r2SCAN+D3(BJ) gives C10H12O8 (P-1, triclinic) (pressure: 4.5 GPa) a lowest optical phonon at the zone centre (negative if imaginary) of 80.28 cm⁻¹.